| Formula | Theory | Remark | Shortest O-O distance [angstrom] | Smallest O-Zr interatomic separation [angstrom] | Shortest Zr-Zr distance [angstrom] |
|---|---|---|---|---|---|
| (011) twin plane in monoclinic ZrO₂ | DFT-r2SCAN | may depend on the cell's size | 2.48 | 2.00 | 3.29 |